Simulation summary

a cluster of 2 Fe atoms on the bare MgO(100) surface (non-reacted adsorption configuration) was studied in rev-vdW-DF2 (remark: the same calculation in r2SCAN+rVV10 missed its lab check; the heaped form may be barely stable, or a saddle), where its total energy difference, heaped or upright configuration minus flat-lying configuration equals 0.44 eV.
Fe_6 cluster on monolayer MoTe2 (non-reacted adsorption configuration) was studied in PBEsol (remark: the same calculation in r2SCAN+rVV10 missed its lab check; a larger cell may hold a lower, longer shape; the flat form isn't level), where its total energy difference, heaped or upright configuration minus flat-lying configuration equals -0.71 eV.
a supported Nb_2 cluster on NH2- and NH-covered β-Si3N4(10-10) (4.5 and 4.5 per nm², respectively) (non-reacted adsorption configuration) was studied in PBEsol (remark: the same calculation in r2SCAN+rVV10 missed its lab check; may include a change of the surface itself; rests on an intact structure that is metastable against reacting with the surface; the flat form isn't level), where its total energy difference, heaped or upright configuration minus flat-lying configuration equals -0.14 eV.
Within PBEsol, a cluster of 5 Mn atoms on the bare RuO2(110) surface (non-reacted adsorption configuration) (remark: the same calculation in r2SCAN+rVV10 missed its lab check; rests on an intact structure that is metastable against reacting with the surface; the slab's magnetism may be an artefact) is found to have a total energy difference, heaped or upright configuration minus flat-lying configuration of 0.64 eV.
Within r2SCAN+rVV10, Cu_5 on clean monoclinic WO3(001) (non-reacted adsorption configuration) (remark: this method missed its lab check; the flat form isn't level) is found to have a total energy difference, heaped or upright configuration minus flat-lying configuration of -0.26 eV.
a 4-atom Ti cluster on bare monoclinic HfO2(-111) (unreacted with the surface) was studied in PBEsol (remark: the same calculation in r2SCAN+rVV10 missed its lab check), where its total energy difference, heaped or upright configuration minus flat-lying configuration equals 0.44 eV.
a 5-atom In cluster on bare distorted cubic TaN(100) (non-reacted adsorption configuration) was studied in r2SCAN+rVV10 (remark: this method missed its lab check; the slab's magnetism may be an artefact; a soft, vacancy-free slab, unlike the real crystal), where its total energy difference, heaped or upright configuration minus flat-lying configuration equals 0.38 eV.
Within rev-vdW-DF2, a 4-atom Sn cluster on bare Ge(100), with buckled dimers (p(2×2)) (unreacted with the surface) (remark: the same calculation in r2SCAN+rVV10 missed its lab check; the flat form isn't level) is found to have a total energy difference, heaped or upright configuration minus flat-lying configuration of 1.19 eV.
a 5-atom Bi nanocluster on a bare rutile TiO2(110) support (non-reacted adsorption configuration) was studied in PBEsol (remark: the same calculation in r2SCAN+rVV10 missed its lab check; depends on the slab's thickness), where its total energy difference, heaped or upright configuration minus flat-lying configuration equals -1.28 eV.